First-principles data

A (121)-oriented surface of Al32AsP15Sb16 (space group I-4) was studied in r²SCAN, where its specific surface energy equals 0.88 J/m2. A (111)-oriented surface of B3Ba5CNO9 (space group C222_1) was studied in r²SCAN (remark: may be polar), where its specific surface energy equals 0.73 J/m2. A (010)-oriented surface of α-tetraarsenic tetrasulfide was studied in r2SCAN+rVV10, where its specific surface energy equals 0.16 J/m2. The (01-11) surface of Ti11B24As (space group R-3m) was studied in r²SCAN, where its specific surface energy equals 2.77 J/m2. A (201)-oriented surface of As2Ca2Cd (space group Cm) was studied in r²SCAN (remark: may be polar), where its specific surface energy equals 0.75 J/m2. A (111)-oriented surface of CoCuPd6 (space group Fm-3m) was studied in r²SCAN, where its specific surface energy equals 1.52 J/m2. The (110) surface of HgZn3Te4 (space group Pmn21) was studied in r2SCAN+rVV10, where its specific surface energy equals 0.34 J/m2. Within r²SCAN, a (010)-oriented surface of Al2Te3 (aluminum telluride) (space group Cc) (remark: perhaps lowered by a distortion) is found to have a specific surface energy of 0.38 J/m2. A (001)-oriented surface of Mg24Ni4O32SrZn3 (space group I4/mmm) was studied in r2SCAN+U, where its specific surface energy equals 0.78 J/m2. A (110)-oriented surface of BGd5O13Si2 (space group Pm) was studied in r²SCAN, where its specific surface energy equals 1.41 J/m2. Within r2SCAN+rVV10, a (20-1)-oriented surface of ordered Ga1.75Al0.25Se5 (space group Cm) is found to have a specific surface energy of 0.16 J/m2. Within r2SCAN+rVV10, a (011)-oriented surface of CuKS3Zr (space group Cmcm) is found to have a specific surface energy of 0.62 J/m2.